We ran r²SCAN on the Al_Hf-Mg_Hf associate in ZrHfO4 [#7] (long-range-ordered alloy) (remark: the host may rearrange around Al_Hf–Mg_Hf(0); the host may rearrange around Al_Hf–Mg_Hf(-1)) and found that its acceptor ionization energy (0/-1) is 0.42 eV.